| Crystal | Case | Functional | Remark | Stable defect charge from VBM to CBM of amorphous InGaZnO₄ [e] |
|---|---|---|---|---|
| Ga-site Si near the a-SiO₂/a-InGaZnO₄ interface | 5-coordinated site (all O) in amorphous InGaZnO₄, 6.2 Å away from interface 2 | HSE06 | one site in one model; shallow levels aren't counted | 1 |
| Ga-site Al near the a-Al₂O₃/a-InGaZnO₄ interface | 4-coordinated site (all O) in amorphous InGaZnO₄, 1.1 Å away from interface 1 | TASK | one site in one model; shallow levels aren't counted | 0.00 |
| Sn on Ga's site near the interface of amorphous HfO2 on amorphous InGaZnO4 | 6.2 Å into the amorphous InGaZnO4 from interface 1, at a site bonded to 4 O | TASK | one site in one model; shallow levels aren't counted | 1 |